First-principles data

Q: What does r2SCAN+rVV10 give for the reaction Si-O + HCl → Si-Cl + H-O of one molecule with one Si-O bond in OSG (SiCOH) with two methyl groups per three Si atoms (modeled as Si<sub>27</sub>C<sub>18</sub>O<sub>45</sub>H<sub>54</sub>) (one bond chosen for a low TS, 1.65 Å long, coordination 3 O + 1 C at the attacked Si and 2 Si at the leaving O, angle at that O 127°) (remark: this method missed its lab check on reaction energies; the glass is a bond-switching model)?
A: The change in Gibbs free energy on reaction at 1 bar per gaseous species and 25 °C is 0.53 eV, the change in Gibbs free energy on reaction at 1 bar per gaseous species and 400 °C is 1.07 eV and the change in Gibbs free energy on reaction at 1 bar per gaseous species and 900 °C is 1.76 eV.